{"formula": "LuMn₂Sb₂ (lutetium manganese antimonide)", "sg": "P3̄m1, No. 164", "xc": "PBEsol", "formation energy from the elements [eV/atom]": -0.16}
{"formula": "intermetallic Co₅Ag₂Cu", "sg": "P3m1, No. 156", "case": "-2.25% biaxial strain in the (0001) plane", "xc": "PBEsol", "net magnetization [μB/atom]": 0.99}
{"formula": "ordered PbW₀.₅Mo₀.₅O₄", "sg": "I4̄, No. 82", "case": "+1.5% biaxial strain in the (100) plane", "xc": "PET-OMat-S (machine-learned potential)", "V/N [A^3/atom]": 15.8}
{"formula": "intermetallic Mg₄Tb₂Fe₃Al₅", "sg": "Ama2, No. 40", "xc": "PBE", "a-axis length [Å]": 9.443, "lattice parameter b [Å]": 8.112, "cell parameter along the c axis [Å]": 13.41}
{"formula": "Al₆P₅As", "sg": "P4̄m2, No. 115", "xc": "GFN1-xTB (tight binding)", "incompressibility [GPa]": 69}
{"formula": "intermetallic Ta₂VMn₃Ga₃", "sg": "Ima2, No. 46", "xc": "PBE", "formation energy from the elements [eV/atom]": -0.12}
{"formula": "WTa₃S₃Se₅", "sg": "Pm, No. 6", "xc": "LDA", "density of states within about 0.4 eV of the Fermi energy [states/eV per atom]": 0.513}
{"formula": "intermetallic PtNiAl₂", "sg": "P2₁, No. 4", "case": "+1.6% biaxial strain in the (010) plane", "xc": "PBE", "calculated VBM–CBM gap [eV]": 0.00}
{"formula": "ordered Hf₀.₅Ti₀.₅OS", "sg": "Cmmm, No. 65", "case": "at 8 GPa", "xc": "MACE-MPA-0 (machine-learned potential)", "V/N [A^3/atom]": 14.8}
{"formula": "ZrSi3O8", "sg": "P3", "case": "-0.8% uniaxial strain along [0001]", "xc": "rigid-ion Morse (force field)", "strain energy per atom [meV per atom]": 0.565, "axial stress under uniaxial loading (tensile positive) [GPa]": -1.186}
{"formula": "ordered Sc₀.₅Ga₀.₅N", "sg": "P4̄m2, No. 115", "case": "+4.5% uniaxial strain along [100], other dimensions held", "xc": "PBEsol", "average nearest-neighbour interatomic distance [Å]": 2.029, "shortest Sc–X distance (X in the first shell) [Å]": 2.086, "maximum first-shell Sc–neighbour separation r_max [Å]": 2.111}
{"formula": "AlVAs₂Br₂", "sg": "I4̄m2, No. 119", "case": "+1% biaxial strain in the (001) plane", "xc": "r2SCAN", "remark": "doubtful", "density of states within about 0.2 eV of the Fermi energy [states/eV per atom]": 0.991}